Q: What does HSE06+SOC give for the InxAl1−xP (x = 0.4375)–InxGa1−xP (x = 0.4375) heterointerface, strained to AlAs (001)?
A: The valence band lineup (first layer measured from the second layer) is -0.328 eV and the theoretical band gap E_g of the second layer is 1.92 eV.

Q: What does r2SCAN+rVV10 give for P63/mmc Be(0001) on Im-3m W(110)?
A: The ideal work of separation is 4.83 J m⁻², the minimum distance across the interface d_min is 2.30 Å and the interfacial contact potential is 0.473 eV.